DFT results

With hybrid DFT (HSE06), we obtain for Al4In2PSb5 (#156) a calculated direct band gap of 0.269 eV and a median optical excitation energy of 4.011 eV.